## AgCrF7 (Pnma), neutral silver vacancy defect, Ag-rich regime
DFT-r2SCAN results
formation energy: 3.8 eV